DFT results

crystal & symmetry & theory & result \\
\hline
Ba2 Mg1 Mo4 O22 Se4 & #1 & r²SCAN+U & V$_{zz}$ at the Mg nucleus 3.53 ×10²¹ V/m²; asymmetry parameter of the electric field gradient at Mg 0.35; Mg quadrupolar coupling constant C$_{Q}$ (absolute value) 17.0 MHz; max. NQR freq. (Mg) 4.98 MHz \\
Pd1 Rb2 Rh2 S4 & #69 & r²SCAN & V$_{zz}$ at the Rb nucleus -2.71 ×10²¹ V/m²; asymmetry parameter of the electric field gradient at Rb 0.01; Rb quadrupolar coupling constant C$_{Q}$ (absolute value) 8.76 MHz; max. NQR freq. (Rb) 4.38 MHz; V$_{zz}$ at the Rh nucleus -6.60 ×10²¹ V/m²; asymmetry parameter of the electric field gradient at Rh 0.18 \\
KSr2SbCl8 & P2/m & r²SCAN+rVV10 & V$_{zz}$ at the K nucleus 1.93 ×10²¹ V/m²; asymmetry parameter of the electric field gradient at K 0.84; K quadrupolar coupling constant C$_{Q}$ (absolute value) 2.81 MHz; max. NQR freq. (K) 1.56 MHz; V$_{zz}$ at the Sr nucleus 3.08 ×10²¹ V/m²; asymmetry parameter of the electric field gradient at Sr 0.86 \\
Cl6 In2 Pb1 Sn1 & #146 & r²SCAN+rVV10 & V$_{zz}$ at the Pb nucleus -12.3 ×10²¹ V/m²; asymmetry parameter of the electric field gradient at Pb 0.00; V$_{zz}$ at the Sn nucleus -8.93 ×10²¹ V/m²; asymmetry parameter of the electric field gradient at Sn 0.00 \\
Mg3Zr12Ti & P4/mmm & r²SCAN & V$_{zz}$ at the Ti nucleus -1.43 ×10²¹ V/m²; asymmetry parameter of the electric field gradient at Ti 0.00; Ti quadrupolar coupling constant C$_{Q}$ (absolute value) 8.57 MHz; max. NQR freq. (Ti) 1.84 MHz \\
Ni1 Pt4 Zn3 & #139 & r²SCAN & V$_{zz}$ at the Ni nucleus 6.43 ×10²¹ V/m²; asymmetry parameter of the electric field gradient at Ni 0.26; Ni quadrupolar coupling constant C$_{Q}$ (absolute value) 25.2 MHz; max. NQR freq. (Ni) 12.7 MHz \\
As1 Rh1 S4 & #12 & r²SCAN+rVV10 & V$_{zz}$ at the Rh nucleus 3.82 ×10²¹ V/m²; asymmetry parameter of the electric field gradient at Rh 0.27; V$_{zz}$ at the As nucleus -6.53 ×10²¹ V/m²; asymmetry parameter of the electric field gradient at As 0.30; As quadrupolar coupling constant C$_{Q}$ (absolute value) 49.1 MHz; max. NQR freq. (As) 24.9 MHz \\
Cu1 Mg1 Ru2 Y4 & #166 & r²SCAN & V$_{zz}$ at the Mg nucleus -0.30 ×10²¹ V/m²; asymmetry parameter of the electric field gradient at Mg 0.00; Mg quadrupolar coupling constant C$_{Q}$ (absolute value) 1.44 MHz; max. NQR freq. (Mg) 0.431 MHz; V$_{zz}$ at the Ru nucleus -0.64 ×10²¹ V/m²; asymmetry parameter of the electric field gradient at Ru 0.00 \\
Ga1 Ir1 Ti2 & #65 & r²SCAN & V$_{zz}$ at the Ti nucleus 3.11 ×10²¹ V/m²; asymmetry parameter of the electric field gradient at Ti 0.68; Ti quadrupolar coupling constant C$_{Q}$ (absolute value) 18.6 MHz; max. NQR freq. (Ti) 3.79 MHz; V$_{zz}$ at the Ga nucleus -6.74 ×10²¹ V/m²; asymmetry parameter of the electric field gradient at Ga 0.82 \\
Ba1 O5 Pb1 Sr2 & #71 & r²SCAN & V$_{zz}$ at the Ba nucleus 11.7 ×10²¹ V/m²; asymmetry parameter of the electric field gradient at Ba 0.24; Ba quadrupolar coupling constant C$_{Q}$ (absolute value) 66.7 MHz; max. NQR freq. (Ba) 33.7 MHz; V$_{zz}$ at the Sr nucleus -7.07 ×10²¹ V/m²; asymmetry parameter of the electric field gradient at Sr 0.71 \\
Cu2ZnSiTe2Se2 & C2 & r²SCAN & V$_{zz}$ at the Se nucleus 24.1 ×10²¹ V/m²; asymmetry parameter of the electric field gradient at Se 0.52 \\
Nb3Mn8Zn & Cm & r²SCAN & V$_{zz}$ at the Zn nucleus -1.22 ×10²¹ V/m²; asymmetry parameter of the electric field gradient at Zn 0.42; Zn quadrupolar coupling constant C$_{Q}$ (absolute value) 3.61 MHz; max. NQR freq. (Zn) 1.05 MHz \\